First-principles data

According to r²SCAN with the gap of HSE06, with independent particles, TiTaSbO₆ in No. 2 (gap: HSE06, wavelength: 266, period: 100, width: 30, height: 292) has an index of refraction of the film at 266 nm of 3.00 and a 266 nm k value of the film of 0.45.